DFT results

formula; case; functional; remark; transition-state destabilisation relative to the clean surface, both energies referenced to the gas (positive = less stable) [eV]
reaction Ru(Me-amd)2(CO)2* → Ru(CH3NC(CH3)NCH2)(Me-amd)(CO)2* + H* on Ru(0001) precovered with 10.1 H per nm²; 1.59 nm² cell, Me-amd: N,N'-dimethylacetamidinate; r²SCAN+rVV10//rev-vdW-DF2; "the same calculation in rev-vdW-DF2 missed its lab check on clean surfaces' barriers; the search may have missed a lower arrangement of the layer; it binds differently on the clean surface"; 0.92
the reaction HI* → H* + I* on Mo(110) precovered with 6.2 I per nm²; 1.12 nm² cell; optB88-vdW//rev-vdW-DF2; "the same calculation in rev-vdW-DF2 missed its lab check on clean surfaces' barriers; the clean surface's value is doubtful"; 0.69